DFT results

1. Cd5SSeTe3 (space group R3m, No. 160), -1.6% [0001] uniaxial strain: DD-r2SCANH computed energy gap 1.37 eV
2. BeZnCd2S2Se2 (space group Pm): DFT-PBEsol computed energy gap 1.50 eV
3. TiSnTaSe6 (space group P3m1, No. 156), (10-10) plane strained biaxially by +2%: r2SCAN+D3(BJ) computed energy gap 0.00 eV
4. Cs3Au3P2 (space group R-3m, No. 166), +1.5% [11-20] uniaxial strain: DFT-HSE06 computed energy gap 1.71 eV
5. ordered GaP0.75As0.25 (space group P3m1, No. 156), (11-20) plane strained biaxially by +0.5%: DFT-HSE06 computed energy gap 1.81 eV [observed: GaP0.75As0.25 (alloy, F-43m): band gap = 2.12 eV (300 K, indirect, single-crystal epitaxial film, optical measurement)]
6. BaGa2PbO6 (space group R-3, No. 148): HISS computed energy gap 4.71 eV
7. hafnium monosilicide (space group P6_3/mmc, No. 194): DFT-r2SCAN computed energy gap 0.00 eV
8. MgZrTeO6 (space group P312), +2% biaxial strain in the (11-20) plane: DFT-HSE06 computed energy gap 4.28 eV
9. La2Al2TeSe3 (space group Pm): r2SCAN+SOC computed energy gap 0.45 eV
10. BaMgSi (space group Pnma, No. 62): MS-PBEl computed energy gap 0.26 eV
11. orthorhombic indium vanadate: DD-r2SCANH computed energy gap 5.88 eV
12. ordered In0.5Al0.5N (space group R-3m, No. 166), +1.6% biaxial strain parallel to (11-20), zero out-of-plane strain: DFT-HSE06 computed energy gap 2.77 eV [observed: In0.5Al0.5N (alloy, wurtzite, P63mc): optical gap = 2.56 eV (film, sputtered on sapphire, degenerate n-type 10^20-10^21 cm-3, Burstein-Moss shifted)]
13. Si5C2Ge3 (space group R3m), at 2 GPa: DFT-HSE06 computed energy gap 0.00 eV
14. NaKSeO4 (space group I-4, No. 82): DD-r2SCANH computed energy gap 9.19 eV
15. ordered AlAs0.2Sb0.8 (space group Imm2, No. 44): HSEsol computed energy gap 1.52 eV
16. Ta2W4Mo (space group R-3m): DFT-PBEsol computed energy gap 0.00 eV
17. Ga2Al5As5Sb2 (space group R3m, No. 160): DFT-r2SCAN computed energy gap 0.62 eV
18. sodium indium tungstate (space group P-3m1, No. 164): DFT-HSE06 computed energy gap 6.20 eV
19. Hf4AlN2Te (space group P-6m2, No. 187): DFT-r2SCAN computed energy gap 0.00 eV
20. Al4PAs2Sb (space group P-4m2, No. 115), in the unit cell of Ga4PAs2Sb: HISS computed energy gap 1.88 eV
21. RuPtAl2 (space group P4/mmm, No. 123): N12 computed energy gap 0.00 eV
22. MgScAlHfN4 (space group P2/m, No. 10): DFT-PBEsol computed energy gap 0.42 eV
23. KLiGa2S4 (space group I-4, No. 82): r2SCAN+D3(BJ) computed energy gap 3.14 eV
24. LaFeCo2 (space group C2/m): HSE12 computed energy gap 0.00 eV